DFT results

According to DFT-r2SCAN, RbInI4O12 (space group No. 5) (-0.5% equibiaxial strain in (001)) (remark: doubtful) has a harmonic average of the effective mass of holes over crystal directions of 3.034 m_e.
According to MACE-MPA-0 (machine-learned potential), CsAgZnSe2 (space group Cmme) has a bulk modulus of 17 GPa.